Simulation summary

[LDA on r2SCAN+rVV10 geometries] vacuum-separated HfO2 (100) slab containing 8 cation planes and constructed from the tetragonal structure (space group P42/nmc), reference cell for hkl: 3.6 × 3.6 × 5.2 Å, adsorbate loading per face: 3 HF per 37 Å² (remark: not checked against measurements; it may have no barrier to the lower form; sensitive to the arrangement of H; only metastable): magnitude of the difference between its faces' vacuum levels = 0.00 eV
[rev-vdW-DF2//r2SCAN+rVV10] F/RuAl(110) with 4.0 F atoms nm⁻² adsorbed on the originally clean surface, lateral cell area of 1.00 nm² (remark: a rebuilt layer, which a real surface needn't reach; r2SCAN+rVV10 missed its lab check on level shifts; r2SCAN+rVV10's magnetism here may be an artefact): work function = 5.30 eV, change in work function from the unmodified surface = 0.37 eV
[RPBE//r2SCAN+rVV10] bare Cu(111), inhibitor layer of methanethiol (bound by MeSH → CH3S* + ½ H2), 1.48 nm² cell (remark: r2SCAN+rVV10 missed its lab check on layers' densities and losses): reaction energy per added molecule (from 4 to 4.7 per nm²) = -0.09 eV, reaction energy per added molecule (from 4.7 to 5.4 per nm²) = 0.01 eV, reaction energy per added molecule (from 5.4 to 6.1 per nm²) = 0.05 eV, reaction energy per added molecule (from 6.1 to 6.7 per nm²) = 1.60 eV
[r2SCAN+rVV10] amorphous SiO2 containing one OH for every six silicon atoms (simulated as Si36O75H6), one HCl molecule, static geometry at the minimum-energy site of one simulation cell, centre 2.8 Å from the closest atom of the guest-free glass, closest contact H···O = 1.86 Å (remark: the glass is a bond-switching model): harmonic wavenumber of the guest with the glass held still (highest mode) = 2630 cm-1, harmonic wavenumber of the guest with the glass held still (2nd highest mode) = 510 cm-1, harmonic wavenumber of the guest with the glass held still (3rd highest mode) = 460 cm-1, harmonic wavenumber of the guest with the glass held still (4th highest mode) = 110 cm-1, harmonic wavenumber of the guest with the glass held still (5th highest mode) = 70 cm-1, harmonic wavenumber of the guest with the glass held still (6th highest mode) = 70 cm-1
[transition-state theory on r2SCAN+rVV10] clean GaAs(111)B-2×2, reaction Ga(CH3)3(g) → Ga(CH3)2* + CH3* (dissociative adsorption) at two atoms of one trimer (bare As and bare As), 1.66 nm² cell (remark: this method missed its lab check on barriers): log10 of the rate of crossing the barrier in s⁻¹ (from the gas at 1 Torr, per free site, 400 °C) = -6.7, log10 of the rate of crossing the barrier in s⁻¹ (from the gas at 1 Torr, per free site, 550 °C) = -5.3, log10 of the rate of crossing the barrier in s⁻¹ (from the gas at 1 Torr, per free site, 700 °C) = -4.4, log10 of the rate constant of crossing the barrier in s⁻¹ (from the adsorbed state, 400 °C) = 1.8, log10 of the rate constant of crossing the barrier in s⁻¹ (from the adsorbed state, 550 °C) = 3.8, log10 of the rate constant of crossing the barrier in s⁻¹ (from the adsorbed state, 700 °C) = 5.1
[rev-vdW-DF2] surface-bound Ir(CF3C(O)CC(CF3)O) on iridium (111) (remark: this method missed its lab check): formation energy (against Ir(s), H2O(g), CH4(g), HF(g) and H2(g)) = 10.43 eV
[B2GP-PLYP-D3(BJ)//ωB97X-D3(BJ)] the gas-phase dissociative ionization e⁻ + TaOF → TaF⁺ + O + 2 e⁻ (remark: not checked against measurements): thermochemical threshold energy at 0 K = 15.59 eV
[RPBE//rev-vdW-DF2] reaction Ru(CH3NC(CH3)NCH2)(Me-amd)(CO)2* → Ru(Me-amd)(CO)2* + CH3NC(CH3)NCH2* on Ru(0001), Me-amd: N,N'-dimethylacetamidinate (remark: this method puts whole depositions too far uphill): reaction energy (each species adsorbed separately) = -0.68 eV
[rev-vdW-DF2] CH3C(CH3)NCCH3 on Al-terminated θ-CuAl2(001): shortest bond from adsorbate C to surface Al = 2.04 Å, shortest bond from adsorbate N to surface Al = 2.01 Å, longest C-C bond length within the adsorbate = 1.53 Å, longest C-N bond length within the adsorbate = 1.45 Å
[r2SCAN with a full core hole] a-In–Ga–Zn–O with cation ratio In:Ga:Zn = 1:1:2, O atom (of a hydroxyl; neighbours Zn at 2.03 Å (which has 4 O), Zn at 2.07 Å (4 O), In at 2.27 Å (6 O); H at 0.988 Å; 0.99 Å from the defect) at interstitial H (charge +1; as a hydroxyl; nearest metals Zn at 2.2 Å, Zn at 2.5 Å, Zn at 2.5 Å, In at 2.7 Å and Zn at 3.1 Å), spectrum broadened by 1 eV, photon energies calibrated using the experimental ZnO peak (remark: such values missed their lab check; a learned potential made the glass): onset of the O K-edge absorption (where the cross-section reaches 0.25 Mb) = 533.97 eV, centroid of the O K-edge absorption (over 528 to 548 eV) = 539.11 eV, peak energy of the O K-edge absorption (the only peak) = 536.2 eV
[HSE06 on r2SCAN geometries] amorphous indium-gallium oxide (3:1 In:Ga), O atom (bonded to 3 In and 1 Ga at 1.87 to 2.21 Å), undefected host, quenched structure no. 4 (remark: such values missed their lab check; a learned potential made the glass; the sign means little, as η is near 1): quadrupole coupling C_Q of ¹⁷O = 2.76 MHz
[ωB97M-V//ωB97X-D3(BJ)] gas-phase electron–SiFBr2I collision process yielding the SiFBr2⁺ fragment ion, a neutral I atom and 2 free electrons (remark: not checked against measurements): thermochemical threshold energy at 0 K = 10.92 eV
[ωB97M-V//ωB97X-D3(BJ)] gaseous MnCl2, name: manganese dichloride (remark: spin-contaminated): Cl 3p share of the orbital emptied by vertical ionization = 85 %, Mn 3d share of the orbital emptied by vertical ionization = 14 %, root-mean-square radius of the orbital emptied by vertical ionization = 2.2 Å
[DFT-r2SCAN] wurtzite GaN with B on 4.17% of the cation sites, (0001) film at 0% biaxial strain, one quasi-random Ga46B2N48 cell (remark: the same calculation in HSE06 missed its lab check): calculated band gap (counting any defect levels) = 2.47 eV
[DFT-HSE06] interstitial H in amorphous In-Zn oxide (In:Zn = 1:2), mean over 8 sites with 1 In + 1 Zn around the site (remark: a learned potential made the glass; not checked against measurements; in r2SCAN it would probably ionise first at some sites; a larger cell would probably lower r2SCAN's barrier at some sites): lowest single-hop barrier (charge -1, H moves among the metals) = 0.54 eV
[RPBE-D3//r2SCAN+rVV10] AlMe2Cl adsorbed on GaN(0001), with OH on three in four of the top Ga atoms and H2O on the rest, coverage 0.95 per nm², intact (remark: not checked against measurements; the slab has an unscreened polarization field; counts from the monomer, though the vapour can be largely dimers; the surface is metastable, as it has a lower form): adsorption energy (negative if bound) = -1.34 eV